compound & space group & system & theory & remark & result \\
\hline
porous organosilicate glass (SiCOH) with two methyl groups to three Si (modelled as Si27C18O45H54) & - & reaction Si-CH3 + H2 → Si-H + CH4 of one molecule with one Si-CH3 bond, at one 1.84 Å bond picked for a low transition state, with the attacked Si bonded to 3 O and 1 C, and the leaving C to 3 H and 1 Si at angles of 109°, 111° and 112° to the bond & r²SCAN+rVV10 & not checked against measurements; the glass is a bond-switching model & encounter complex energy relative to the infinitely separated molecule and glass -0.07 eV \\
gaseous CH3CH2NHCH3 & - & 10 Pa in N$_2$ carrier gas at 100 Pa & unimolecular rate theory on CCSD(T)//PBE0-D3(BJ) & the same calculation in ωB97M-V missed its lab check on main-group rates & log₁₀ k$_{uni}$,tot (s⁻¹), upper bound for one-step decomposition at T = 100 °C -25.9; log₁₀ k$_{uni}$,tot (s⁻¹), upper bound for one-step decomposition at T = 200 °C -17.5; log₁₀ k$_{uni}$,tot (s⁻¹), upper bound for one-step decomposition at T = 300 °C -11.6; log₁₀ k$_{uni}$,tot (s⁻¹), upper bound for one-step decomposition at T = 400 °C -7.1; temperature at which the upper bound on the total single-step unimolecular decomposition rate constant reaches 0.01 s⁻¹ 565 °C \\
LiAl & Fd-3m & Al vacancy & r2SCAN meta-GGA & - & relaxation volume V$_{rel}$ calculated with a supercell of 108 lattice sites -5.1 Å3 \\
single Cu atom on freestanding 1T-TiS$_2$ monolayer with one S vacancy in the top S layer & - & - & rev-vdW-DF2 on r²SCAN+rVV10 geometries & not checked against measurements; assumes that the spin changes freely & through-layer migration barrier for an atom landing on the upper face, relative to its landing site 0.78 eV; energy barrier for penetration through the sheet from below, measured from the landing site 1.12 eV \\
one oxygen atom introduced into the amorphous Al$_{60}$Ti$_{40}$ structure & - & avg. over cells, w/o tunneling & r²SCAN + harmonic transition-state theory & not checked against measurements; for H in metallic glasses such barriers are mostly above the measured ones; a learned potential made the glass; may be off by several orders of magnitude & log₁₀ D (D in m²/s) at 25 °C -37.2; log₁₀ D (D in m²/s) at 100 °C -31.1; log₁₀ D (D in m²/s) at 400 °C -20.2 \\
aqueous cleavage of the Ge-H bond of GeH(GeH3)2-H (a cluster model of germanium) by HF with acetic acid & - & with 3 extra waters treated explicitly, 1 mol L⁻¹ preassembled etchant, direct pathway involving no adduct & ωB97M-V/C-PCM//B3LYP-D4 & this method missed its lab check & ΔG$_{RC}$ relative to isolated reactants (T = 25 °C) 38.4 kJ mol⁻¹; Gibbs energy of activation Δ‡G from separated reactants (germanium–fluorine bond formation, germanium–hydrogen bond cleavage and 5 hydrogen transfers, T = 25 °C) 146.0 kJ mol⁻¹; ΔG of the product complex vs. separated reactants (25 °C) 11.0 kJ mol⁻¹ \\
copper dialuminide & I4/mcm, No. 140 & freestanding NW (wire axis ∥ [100], D = 1.48 nm), 72-atom Al$_{48}$Cu$_{24}$ repeat unit & PBEsol on rescaled r²SCAN geometries & partly reconstructed from the ideal cut & N(E$_F$) 0.295 states/(eV atom) \\
aqueous cleavage of the Si-B bond of Si(OH)3-BH3⁻ (a cluster model of boron-doped silicon) by water & - & direct pathway with no adduct intermediate, in pure water, 3 extra water molecules treated explicitly & DLPNO-CCSD(T)/CBS//B3LYP-D4 plus ωB97M-V/SMD solvation & this method missed its lab check & ΔG of the product complex vs. separated reactants (25 °C) -88.4 kJ mol⁻¹ \\
amorphous Ga-Zn oxide (Ga:Zn = 1:1) & - & Zn atom (bonded to 4 O; 2.75 Å from the defect) at interstitial H (charge +1; as a hydroxyl; nearest metals Ga at 2.4 Å, Ga at 2.5 Å, Ga at 2.5 Å, Zn at 2.6 Å and Zn at 2.7 Å) & r2SCAN meta-GGA & not checked against measurements; a learned potential made the glass; without the cell's charged background, about 0.2 eV higher per unit of positive charge; with the core hole its sign may differ & initial-state contribution to the Zn 1s binding energy shift from the average over Zn atoms in the defect-free film -0.07 eV; Zn 1s binding energy shift without final-state effects, relative to the same atom in the absence of the defect 0.28 eV \\
CuAu-ordered Ga$_{0.5}$Al$_{0.5}$As & - & Ar at an interstitial site, ordered alloy & HSE06 hybrid DFT & a lower state may be missing; this method missed its lab check & sole stable charge state 0.00 e \\
amorphous SiCN:H with a hydrogen content of 39 at.% (simulation cell Si$_{36}$N$_{22}$C$_{28}$H$_{54}$) & - & one N2 molecule, single-cell bottleneck, center-to-nearest-atom distance 1.94 Å in the pristine glass, closest approach 2.20 Å between N and H & r²SCAN+rVV10 & not checked against measurements; the glass is a bond-switching model; a lower path may be missing & E$_{TS}$ − E$_{gas}$ for permeation (TS: highest point of the easiest path through the glass, gas: free-gas reference state) 0.50 eV; energy barrier for diffusion along the easiest path through the glass (highest point minus lowest-energy site) 0.65 eV; zero-point energy correction to the permeation barrier 0.04 eV \\
amorphous In-Ga-Zn oxide (In:Ga:Zn = 5:1:3) & - & O atom (bonded to 2 Ga and 1 Zn; 2.83 Å from the defect) at an O vacancy holding two H (charge 0; as two H on metals; the missing O was bonded to 3 In and 1 Ga; nearest metals Ga at 1.9 Å, In at 2.3 Å, In at 2.3 Å, In at 2.4 Å and In at 3.5 Å) & r2SCAN meta-GGA & not checked against measurements; a learned potential made the glass; with the core hole its sign may differ & initial-state contribution to the O 1s binding energy shift from the average over O atoms in the defect-free film -0.11 eV; O 1s binding energy shift without final-state effects, relative to the same atom in the absence of the defect 0.01 eV \\
MoOCl$_4$* → MoOCl$_3$* + Cl* on Mo(110) precovered with 10.7 NH/nm² & - & surface cell area 1.12 nm² & harmonic transition-state theory on RPBE//rev-vdW-DF2 & the layer rearranges into a higher form than its reference, and a lower one may exist; may be too fast, as any rise to the separated fragments isn't counted & lg(k$_{fwd}$/s⁻¹) at 200 °C 8.3; lg(k$_{fwd}$/s⁻¹) at 300 °C 9.1; lg(k$_{fwd}$/s⁻¹) at 400 °C 9.6; log10 of the reactive sticking probability at 300 °C, assuming no blocking by the layer -0.1 \\
HF-mediated Si–N bond cleavage in the Si(NH$_2$)(OH)$_2$-NH$_2$ cluster model of SiN_x in water & - & 1 M etchant, 3 more waters treated explicitly, associative channel & PBE0-D3(BJ)/SMD//B3LYP-D4 & this method missed its lab check & ΔG$_{RC}$ relative to isolated reactants (T = 25 °C) -20.1 kJ mol⁻¹; activation free energy from the separated reactants to the first transition state (Si–F bond formation) at 25 °C 12.3 kJ mol⁻¹; ΔG(separated reactants → intermediate adduct) at 25 °C -45.4 kJ mol⁻¹; Gibbs energy of the Si–N cleavage transition state (TS2) at 25 °C measured from the reactants at infinite separation -26.9 kJ mol⁻¹; ΔG of the product complex vs. separated reactants (25 °C) -85.6 kJ mol⁻¹ \\
titanium trialuminide & I4/mmm, No. 139 & Cl substitutional on Al, Al on 4d in the ideal crystal, tetragonal D0_22 polymorph & LAK + defect scattering theory & not checked against measurements & direction-averaged residual resistivity per atomic percent in the dilute limit 14.3 μΩ cm per at.% \\
bare monoclinic HfO2(-111) & - & N atom (in C2H6N; bonded to 2 C, and to Hf of the surface) of the adsorbed product of the step Hf(NMe2)4 → Hf(NMe2)3* + NMe2*, coverage 0.76 per nm² & PBEsol ΔSCF on r²SCAN+rVV10 geometries & not checked against measurements; the product may have lower forms & core-level shift (CLS) of N 1s referenced to the N atom with 2 C and one Hf as nearest neighbors in an isolated Hf(NMe2)4 molecule -0.84 eV \\